First-principles data

formula	symmetry	system	functional	remark	result
bare Ta(110)	-	ordered monolayer of the amine C8H19N (R-NH2 → RNH2*, R = octyl), 4.35 molecules per nm², 1 per cell	rev-vdW-DF2	this kind of calculation missed its lab check; such changes were mostly too negative	work function shift relative to the uncoated surface -2.80 eV
zircon-type O4SiZr	-	hydrogen–yttrium complex (H_i–Y_Zr), charge 0, C1 symmetry, local vibrational mode: the highest of 4, mainly a stretch of O-H	RPBE at r²SCAN's lattice	the structure may be metastable in r2SCAN; rough, as the stretch pulls hard on its neighbours	harm. freq. 3061 cm⁻¹
monoclinic HfO2	P21/c	Ir on Hf's site, charge +2, spin 3/2, about C1 symmetry, nucleus: Ir with 6 O at 1.86 to 2.01 Å, part of the defect and with the most spin	HSE06	transition-metal guests' couplings missed their lab check; the ground state is unsure; the orbital term is left out, and may be large; the isotropic part lacks core polarization; in a test radical the isotropic part was over 25% off the all-electron value	anisotropic ¹⁹³Ir hyperfine constant b (A∥ = a + 2b) 1.54 MHz
reaction of gaseous Mo(PF3)6 with 2 SiH3N(CH3)2(g) to give solid MoSi2, 6 PF3(g), 2 CH3NCH2(g) and 4 H2(g)	-	-	rev-vdW-DF2	this method missed its lab check, putting depositions too far uphill	electronic energy of reaction 4.21 eV; ΔG at 200 °C with each gas at 1 bar -2.93 eV; ΔG at 300 °C with each gas at 1 bar -4.23 eV; ΔG at 400 °C with each gas at 1 bar -5.52 eV
reaction Ir(CH2CHCHCH2)(Cp)* → Ir(cyclo[CCHCHCHCH])(CH2CHCHCH2)* + H* on Ir(111) precovered with 5.6 NH per nm²	-	1.61 nm² cell	harmonic transition-state theory on r²SCAN+rVV10//rev-vdW-DF2	the same calculation in rev-vdW-DF2 missed its lab check on clean surfaces' barriers; the layer has a lower arrangement that the search missed; counts from the reactant's rearranged layer; the top may be too high, as its layer is in a higher form than the reactant's; the search may have missed a lower arrangement of the layer; any barrier to entering the layer is left out; may be too fast, as any rise to the separated fragments isn't counted	log10 of the probability of reaction per impinging gas molecule at 300 °C, provided the layer does not block it -0.1
amorphous GeS2 network	-	reaction Ge-S + H2S → Ge-SH + H-S of one molecule with one Ge-S bond, at one 2.15 Å bond picked for a low transition state, with the attacked Ge bonded to 3 S, and the leaving S to 2 Ge at an angle of 105° to the bond	r²SCAN+rVV10	not checked against measurements; a learned potential made the glass	ΔE(free molecule + empty glass → pre-reaction complex) -1.12 eV
clean (110) surface of InP	-	S atom (in SH; bonded to H, and to In of the surface) of the adsorbed product of the step H2S → SH* + H* (H2S dissociates at a bond to H), coverage 0.68 per nm²	r²SCAN+rVV10	the product may have lower forms	r(S-H) 1.35 angstrom; S–In bond length to the surface 2.43 angstrom; height h above the top non-H atom of the adsorbate-free slab 1.9 angstrom
scission of surface-bound Mo(PF3)6 into surface-bound Mo(PF3)5 and PF3 on Mo(110) predosed with N to 4.6 atoms/nm²	-	1.75 nm² cell	optB88-vdW//rev-vdW-DF2	this method puts whole depositions too far uphill; the layer rearranges into a higher form than its reference, and a lower one may exist; an adsorbed state may be short-lived; the search may have missed a lower arrangement of the layer	reaction energy for separately adsorbed reactants and products -1.84 eV
rutile GeO2, clean (110) surface	-	ordered monolayer of the sulfonic acid C18H38O3S (R-SO3H → RSO3* + H*, R = octadecyl, H* on a surface anion)	rev-vdW-DF2	this kind of calculation missed its lab check; sensitive to the slab's thickness; at one density or more, not every molecule is bonded to the surface; at one density or more, protons moved, so the layer isn't quite the equation's product	surface density that minimises the energy per adsorbed molecule (2.8, 3.74 and 4.2 compared) 2.80 molecules/nm²
N2OSi2	Cmc21, orthorhombic	copper on the silicon site, net spin 4 μB at charge +1 and 3 μB at charge 0	r²SCAN + one-dimensional multiphonon theory with HSE06 coupling	one charge would lose its carrier to a band; such values missed their lab check badly, and real capture can be far faster	direct multiphonon hole capture cross-section at room temperature, charge state 0 8.8e-19 cm²
Ta2C	P-3m1	dissolved Pt, rich limits set by the pure elements or spontaneous vacancies, ignoring other compounds	RPBE on r²SCAN geometries	the same calculation in r2SCAN missed its lab check; this route is in doubt	equilibrium activation energy Q for diffusion via Ta vacancies in the Ta-rich limit, measured from its lowest-energy site 7.06 eV; activation energy for Ta-vacancy-mediated diffusion at equilibrium under C-rich conditions, referenced to the most stable site 6.07 eV
cleavage of the Si–N bond by H3PO4 in water for the SiF3-NHBH2 cluster model of SiBN	-	3 further explicit waters, etchant at 1 mol/L, associative path	r²SCAN-D4/SMD//B3LYP-D4	this method missed its lab check; ωB97M-V's Si-N barriers are far below those from measured etch rates	Gibbs free energy barrier at 25 °C (largest rise from the reactants or any preceding minimum) 50.1 kJ/mol; lg(k/s⁻¹) per bond from Eyring theory at 25 °C and c(etchant) = 1 mol/L 4.0
cubic Sc2O3	Ia-3	interstitial H next to interstitial H, charge 0	r2SCAN	-	mean Bader charge on 2 O atoms at 3.6 Å from the defect centre -1.38 e; net atomic charge from Bader analysis for one O atom 3.7 Å from the center of the defect -1.38 e; net atomic charge from Bader analysis for one Sc atom 3.7 Å from the center of the defect 2.07 e; net atomic charge from Bader analysis for one Sc atom 3.9 Å from the center of the defect 2.08 e; net atomic charge from Bader analysis for one Sc atom 4.0 Å from the center of the defect 2.07 e
monoclinic ZrO2	P21/c	Cu on Zr's site, net spin 1 μB at charge 0 and 0 μB at charge -1	HISS	the spin is unsure; a lower electronic state was found; such values missed their lab check	lattice relaxation energy in charge state 0, starting from the relaxed structure of charge state -1 1.48 eV; Huang–Rhys factor in charge state 0, starting from the geometry of charge state -1 37; effective phonon frequency ħΩ for charge state 0 in the 0/-1 configuration coordinate diagram 36 meV; lattice relaxation energy in charge state -1, starting from the relaxed structure of charge state 0 1.59 eV; Huang–Rhys factor in charge state -1, starting from the geometry of charge state 0 38; effective phonon frequency ħΩ for charge state -1 in the 0/-1 configuration coordinate diagram 38 meV
SiH2Cl2/Si-terminated Mo3Si(110) with an Cl precoverage of 8.9 nm⁻²	-	1.35 nm² cell	rev-vdW-DF2	it may split as it lands	internal Cl-Si bond length of the adsorbate 2.06 angstrom; internal Si-H bond length of the adsorbate 1.48 angstrom
bare Ti(0001) slab	-	O atom (in C4MoO4; bonded to C) of reacted Mo(CO)6 (split into C4MoO4 (on Ti), C (on Ti), O (on Ti) and CO (on Ti)), coverage 0.84 per nm²	RPBE ΔSCF on r²SCAN+rVV10 geometries	its lab check passed, but had no case like this; other products may be lower; a charge-transfer final state, so the main line may lie higher	BE(O 1s) relative to the Fermi edge with single-line experimental calibration 531.95 eV
amorphous InGaZnO4 cooled from the melt at 3 K/ps	-	In atom (neighbours O at 2.04, 2.08, 2.10 and 2.12 Å; nearest metal Zn at 3.16 Å; 3.95 Å from the defect) at an O vacancy (charge +2; the missing O was bonded to 3 Ga; nearest metals Ga at 1.6 Å, Ga at 2.1 Å, Ga at 2.7 Å, Ga at 2.7 Å and In at 3.2 Å)	r2SCAN	not checked against measurements; a learned potential made the glass; includes a lasting rearrangement of the glass; without the cell's charged background, about 0.2 eV higher per unit of positive charge; with the core hole its sign may differ	initial-state contribution to the In 1s binding energy shift from the average over In atoms in the defect-free film 0.38 eV; initial-state In 1s core-level shift (CLS) from the same atom's binding energy in the pristine structure -0.29 eV
otherwise chlorine-terminated Ge(001) 2x1 surface	-	reaction GeCl2(g) → GeCl2* (addition to dangling bonds; the Ge atom bridges the two sites) at the two atoms of one dimer (bare Ge and bare Ge), 2.56 nm² cell	r²SCAN+rVV10	not checked against measurements	reaction energy from separated reactants to product -1.23 eV
Co	P63/mmc	interstitial P, ferromagnetic, most stable site, P next to 8 Co, P taken from PH3 with release of H2	PBEsol on rescaled RPBE geometries	not checked against measurements	solution energy E_sol excluding zero-point energy 1.89 eV; heat of solution with the ZPE correction calculated in RPBE 1.73 eV
F on S's site in free-standing monolayer WS2 (2H) under 4% biaxial tension	-	-	HSE06	-	q at EF = E_VBM + Eg/2 0.00 e; most positive stable charge state 1 e; minimum stable charge state 0.00 e
body-centered tetragonal NbO2	I41/a, tetragonal	phosphorus on the oxygen site, on the 16f site with 3 Nb neighbours at a mean 2.04 Å	r²SCAN with HSE06 band edges	a charge may not be stable; the carriers probably lie mostly on the host's atoms; this method missed its lab check	charge-state transition level (0/+1) referenced to the VBM 0.96 eV; charge-state transition level (0/+1) under the CBM 0.54 eV
the aqueous oxidation of the Ga-P bond of Ga(OH)2(H2O)-PH2 (a cluster model of GaP) by H2O2	-	3 further explicit waters, etchant at 1 mol/L, multistep oxidation	LC-ωPBE-D3(BJ)/SMD//B3LYP-D4	this method missed its lab check; includes the metal's uptake of water; the metal may hold too few waters	free energy of TS1 with respect to the isolated reactants at 25 °C (Ga–O formation with 2 H transfers) 38.5 kJ/mol; Gibbs free energy of the first intermediate (bond intact, new non-water ligand on the metal) relative to the separated reactants at 25 °C 7.5 kJ/mol; ΔG of TS2 vs. separated reactants (H transfer, 25 °C) 60.1 kJ/mol; relative Gibbs energy ΔG of INT2 (bond uncleaved, incoming non-water group bound to the metal, 25 °C, separated reactants as zero) 21.2 kJ/mol; third-transition-state Gibbs energy measured from the separated reactants, for formation of the P-O bond, breaking of the Ga-P and O-O bonds and transfer of H, 25 °C 114.1 kJ/mol
dissociation of adsorbed SiIOC(CH3)(CHC(CH3)(O)) into adsorbed acetylacetonate (acac) and adsorbed SiI on the Co/Si-terminated (110) surface of CoSi2	-	acac: acetylacetonate	optB88-vdW//rev-vdW-DF2	not checked against measurements	reaction energy for separately adsorbed reactants and products -0.15 eV
amorphous In-Zn-O with In:Zn = 5:1	-	O atom (neighbours In at 2.14 Å (which has 5 O), In at 2.15 Å (3 O), Zn at 2.19 Å (5 O), In at 2.34 Å (6 O); 3.02 Å from the defect) at an O vacancy holding one H (charge 0; as H on metal; the missing O was bonded to 4 In; nearest metals In at 1.8 Å, In at 2.4 Å, In at 2.7 Å, In at 2.7 Å and Zn at 3.4 Å)	HSE06 on r²SCAN geometries	a learned potential made the glass; it may ionize in a larger cell; this form is never the stable one in HSE06	spin-up minus spin-down s-electron count in the atomic PAW sphere 0.004 electrons; p-orbital spin population in the atom's PAW sphere 0.042 electrons